amorphous indium zinc oxide with an atomic In:Zn ratio of 1:2, Zn atom (bonded to 4 O; 3.51 Å from the defect) at an O vacancy with one H 2.4 Å away (charge -1; as H on metal; the missing O was bonded to 2 In and 2 Zn; the metals nearest to the vacant site are In at 1.8 Å, Zn at 2.2 Å, In at 2.4 Å, Zn at 2.4 Å and Zn at 3.5 Å) by HSE06 on r²SCAN geometries (remark: such values missed their lab check; a learned potential made the glass; it may ionize in a larger cell; metals trap two of the electrons, and in HSE06 such forms are almost never as stable as charge +1) → zinc-67 quadrupolar coupling C_Q -16.2 MHz